crystal; space group; case; lab value; functional; compression modulus [GPa]
monoclinic Cd2HgZnS4; Cm, monoclinic; -; -; Stillinger-Weber (force field); 66
rhombohedral GdKSe2; R-3m, rhombohedral; at the lattice parameters of GdTlSe2; -; MACE-MPA-0 (machine-learned potential); 33
tetragonal Ga3Al2As2Sb3; I-4m2, tetragonal; -; -; r²SCAN; 61
Ti2TaNbNi2Si10; I4/mmm; -; -; SevenNet-l3i5 (machine-learned potential); 144
hexagonal CaHgPH; P63mc, hexagonal; -; -; MACE-MPA-0 (machine-learned potential); 53
cubic CaMnAu2; Fm-3m, cubic; -; -; PBEsol; 84
hexagonal NbCrP; P-62m, hexagonal; -; -; MACE-MPA-0 (machine-learned potential); 267
tetragonal CsNa2NbO4; I-42m, tetragonal; -; -; PBEsol; 41
ζ-Ta4C3; -; -; -; r²SCAN; 302
rhombohedral Ir3Co4; R3m, rhombohedral; -; -; PET-OMat-S (machine-learned potential); 230
Pd5CuIn4; P4/mmm; -; -; PET-OMat-S (machine-learned potential); 114
TaFeIrNi; Pmmm; -; -; PBEsol; 268
HfNi4Zn2Ge; P4/mmm; -; -; HSE06; 161
cubic Cs2WI6; Fm-3m, cubic; -; -; r²SCAN; 11
orthorhombic Cr5Ru3; Cmmm, orthorhombic; -; -; PBEsol; 266
fcc Cu; -; -; bulk modulus = 140 GPa (fcc); r²SCAN; 161